Computed values

formula & case & functional & remark & Ge 3d5/2 binding energy (referenced to the vacuum level of the adsorbate-free surface, calibrated to one measured line) [eV] & germanium 3d5/2 core-electron binding energy shift (ΔCEBE) from the same level in the substrate [eV] & Ge 3d5/2 initial-state shift vs. the substrate line [eV] & Ge 3d5/2 XPS shift due to final-state effects, measured from the substrate's own peak [eV] \\
\hline
Ge(100)-p(2×2) (clean, buckled dimers) & surface Ge atom (bonded to 3 Ge, and to Cl of the adsorbate; 0.5 Å below the adsorbate-free surface's top heavy atom) beside reacted HCl (split into Cl (on Ge) and H (on Ge)), 0.78 nm⁻² coverage & r²SCAN ΔSCF on r²SCAN+rVV10 geometries & a 3p hole stands in for the 3d one; other products may be lower & 34.24 & 0.44 & 0.25 & 0.19 \\